Calculated properties

PET-OMat-S (machine-learned potential) gives In2Ga3AlAs6 in C2 (C2-ordered, unlike-pair fraction 36%) an energy relative to the C222 order of -0.713 meV/atom.
HISS gives Lu2Co3NiSi4 in I212121 (remark: doubtful: it includes the strain energy of another functional's geometry) an energy relative to the C222 order of -0.479 meV/atom.